Computed values

Interstitial potassium in rhombohedral AlF$_3$ was studied in DD-RSH-CAM, where its nearest-neighbor K-F distance (charge state +1) equals 2.35 Å and its nearest-neighbor K-F distance (charge state 0) equals 2.33 Å.